DFT results

Compound & Space group & Case & Functional & Remark & Result \\
\hline
γ-Nb4N3 & I4/mmm & Cr substituting for Nb (5-fold site), 1 in 20 & DFT-PBEsol & - & mean density of states in a window of roughly ±0.4 eV centred on E$_F$ 0.419 states/eV per atom; spin polarisation of the electronic states near the Fermi level 1.05 %; total spin magnetic moment of the cell 1.648 Bohr magnetons; maximum spin magnetic moment on a single atom 1.756 Bohr magnetons \\
monoclinic WTi$_2$SiC$_4$ & Pm & substitutional P impurity at the C site (next to 1 Si, 2 Ti and 1 W), 1 in 16 & hybrid DFT (HSE06) & - & mean density of states in a window of roughly ±0.4 eV centred on E$_F$ 0.218 states/eV per atom \\
orthorhombic IrRh$_2$Co$_5$ & C222$_1$ & - & DFT (r2SCAN) & - & mean density of states in a window of roughly ±0.4 eV centred on E$_F$ 0.862 states/eV per atom; spin polarisation of the electronic states near the Fermi level -50.69 %; maximum spin magnetic moment on a single atom 2.168 Bohr magnetons; alloy formation enthalpy from the I$\bar{4}$m2 parent compounds Rh$_3$Co$_5$ and Ir$_3$Co$_5$ -4.505 meV per atom \\
Ca3Pt7Al2 & C2/m & neutral Ca vacancy (16-fold site), 36-atom cell & DFT-PBEsol & doubtful: a label or description may not fit the structure that was computed & mean density of states in a window of roughly ±0.4 eV centred on E$_F$ 0.458 states/eV per atom \\
Mg4Zn3HgF8 & R-3m & - & r2SCAN+SOC & - & mean density of states in a window of roughly ±0.4 eV centred on E$_F$ 0.125 states/eV per atom \\
2H-niobium(IV) sulfide & - & substitutional W impurity at the Nb site, 1 in 8 & DFT (LDA) & doubtful: the cells may differ in a second way, such as a distortion that only some of them made, so their differences needn't come from the stated change & mean density of states in a window of roughly ±0.4 eV centred on E$_F$ 0.635 states/eV per atom \\
rhombohedral Ca$_4$HfNb$_3$N$_8$ & R$\bar{3}$m & neutral vacancy on the Nb sublattice, 32-atom cell & DFT (r2SCAN) & - & mean density of states in a window of roughly ±0.4 eV centred on E$_F$ 0.184 states/eV per atom \\
InGaNSb & Pmn21 & O substituting for N, 1 in 8 & hybrid DFT (HSE06) & - & mean density of states in a window of roughly ±0.4 eV centred on E$_F$ 0.158 states/eV per atom \\